Crystal, Space group, Case, Theory, Remark, Isotropic ⁹⁵Mo hyperfine coupling a [MHz], Anisotropic ⁹⁵Mo hyperfine constant b (A∥ = a + 2b) [MHz]
4H-SiC, P6₃mc, "Mo atom occupying a Si lattice site (MoSi), 4H polytype, charge 0, spin 1, on the quasi-cubic site of Si, about C3v symmetry, nucleus: Mo with 4 C at 2.02 to 2.07 Å, part of the defect and with the most spin", PBEsol on HSE06 geometries, "transition-metal guests' couplings missed their lab check; the orbital term is left out, and may be large", 37.5, -3.52